Task: estimate the GGA-PBEsol result for the (110) face of HfOs₂Sc in Fm3̄m.
Answer: surface energy 2.63 J m-2

Q: What does r²SCAN give for the (112̄3) face of Re₃V₂W₃Zr₄ in R3̄m?
A: The surface energy is 3.13 J m-2.

Task: estimate the r²SCAN result for the (102̄) face of AgBa₃FO₆W in P2₁ (remark: perhaps lowered by a distortion).
Answer: surface energy 0.65 J m-2

Q: What does r²SCAN give for the (110) face of Na₂SSe₂Sn in C2/m?
A: The surface energy is 0.37 J m-2.

Task: estimate the r²SCAN result for the (110) face of Er₂Ga₃Pt₉ in C2/c.
Answer: surface energy 1.59 J m-2

Q: What does r²SCAN give for the (112̄4) face of SiSrZn in P6₃/mmc?
A: The surface energy is 0.93 J m-2.

Task: estimate the r²SCAN result for the (111) face of Hf₄O₁₆PbZr₃ in P1.
Answer: surface energy 1.25 J m-2

Q: What does r²SCAN give for the (110) face of Cs₅Ge₃ in P4̄b2 (remark: perhaps lowered by a distortion)?
A: The surface energy is 0.14 J m-2.